YPd2Zn4 (P42/mnm) | r2SCAN | density of electronic states at εF 0.34 per eV per atom
AsTa3 (I-4) | r2SCAN | density of electronic states at εF 0.48 per eV per atom